Computed values

Fe3N4 (#227) by AM05+U → theoretical band gap 0.00 eV
Al2YScO6 (#146) by HSE → theoretical band gap 6.69 eV
Al2GaInP4 (#111), [001] axis strained uniaxially by -2.4% by GGA-PBE → theoretical band gap 1.52 eV
Ge3Hf2SnO9 (#156) by r²SCAN → theoretical band gap 3.24 eV